{"formula": "La6GdSe8", "sg": "No. 225", "xc": "DFT-PBEsol", "magnetic moment per atom [μB per atom]": 0.45}
{"formula": "Fe4PtPdNi2", "sg": "No. 65", "xc": "DFT-HSE06", "magnetic moment per atom [μB per atom]": 1.84}
{"formula": "VWFe", "sg": "No. 129", "xc": "LAK", "remark": "doubtful", "magnetic moment per atom [μB per atom]": 0.53}
{"formula": "Fe2ZnSi", "sg": "No. 123", "xc": "TPSS", "magnetic moment per atom [μB per atom]": 0.36}